{"formula": "trigonal SrRuTeO6", "sg": "P312", "xc": "r2SCAN+SOC", "calculated band gap [eV]": 0.4}
{"formula": "triclinic C10H6S2", "sg": "P-1", "xc": "rVV10", "electron effective mass [electron masses]": 1.45}